First-principles data

Within r2SCAN+rVV10, ZnEt2 adsorbed on Pt(111), with a quarter layer of O in fcc hollows (2×2) (coverage 0.94 per nm², intact) (remark: at best metastable, as a reacted form is lower in r2SCAN+rVV10) is found to have a net Bader charge on the adsorbate of 0.34 e and a work function change on adsorption of -0.79 eV.
Within rev-vdW-DF2, an ordered monolayer of the carboxylic acid C19H38O2 (R-COOH → RCOO* + H*, R = octadecyl, H* on a surface anion) on clean (10-10) facet of GaN (2.43 molecules per nm², 2 per cell) (remark: not checked against measurements) is found to have a reaction energy per molecule (from the uncoated surface and the gas, negative if favourable) of -4.73 eV and a reaction energy per area (from the uncoated surface and the gas, negative if favourable) of -11.5 eV/nm².
the reaction SiH3CH3* → CH3* + SiH3* on Si-terminated PtSi(011) (axes b < a < c) precovered with 15.8 Si per nm² (1.58 nm² cell) was studied in RPBE//rev-vdW-DF2 (remark: the search may have missed a lower arrangement of the layer; the reactant is unbound in this method, so this means little), where its activation barrier from the adsorbed reactant equals 1.95 eV.
The band of the O-H stretch of hydrogen-bonded OH bonded to Si (the higher in wavenumber of 2 such; one mode per cell) at the reacting site after the step Mg-O-H* + Hf(NMe2)4 → Mg-O-Hf(NMe2)3* + HNMe2 (earlier: MgCp2 binds at O-H and loses Cp as CpH, then H2O replaces the grafted group's Cp with OH, releasing CpH) on α-cristobalite SiO2(101) with 4.9 single silanols per nm² (1.6 nm² cell) was studied in r2SCAN+rVV10 (remark: such values missed their lab check in r2SCAN+rVV10; the product may have lower forms; rough for a hydrogen-bonded group), where its anharmonic wavenumber (Morse estimate) equals 3412 cm-1.
H at an interstitial site in cubic CaF2 (net spin 0 μB at charge +1 and 1 μB at charge 0) was studied in HISS (remark: one charge is never the lowest (negative U); one vibration describes it poorly; from an extrapolated curve; such values missed their lab check), where its Huang Rhys factor (charge 0, from the geometry of charge +1) equals 170.
the reaction HCl* → Cl* + H* on Si-terminated Mo3Si(110) precovered with 11.8 N per nm² (1.35 nm² cell) was studied in optB88-vdW//rev-vdW-DF2 (remark: not checked against measurements; the surface itself rearranges; the layer rearranges into a lower form than its reference; an adsorbed state may be short-lived; the layer rearranges into a higher form than its reference, and a lower one may exist; the layer has a lower arrangement that the search missed; may include a further rebuilding of the surface), where its reaction energy (each species adsorbed separately) equals -3.16 eV.
Within transition-state theory on rev-vdW-DF2//r2SCAN+rVV10, the reaction SiH2I2 → SiH2I* + I* (dissociative adsorption) on bare TiN(100) facet (1.16 nm² cell) (remark: r2SCAN+rVV10 missed its lab check on barriers; a barrierless path may exist; its electronic state is in doubt) is found to have a log10 of the rate constant of crossing the barrier in s⁻¹ (from the adsorbed state, 100 °C) of 11.2, a log10 of the rate constant of crossing the barrier in s⁻¹ (from the adsorbed state, 200 °C) of 11.4, a log10 of the rate constant of crossing the barrier in s⁻¹ (from the adsorbed state, 300 °C) of 11.5 and a log10 of the rate constant of crossing the barrier in s⁻¹ (from the adsorbed state, 400 °C) of 11.6.
Within ωB97X-D3(BJ), the gas-phase abstraction reaction of Br atoms with Si(CH3)4 to give Si(CH2)(CH3)3 and HBr is found to have a Br-H distance (new bond in the second product) of 1.42 Å, a Br-H Mayer bond order (new bond in the second product) of 0.99 and a Hirshfeld charge on the Br in the second product of -0.10 e.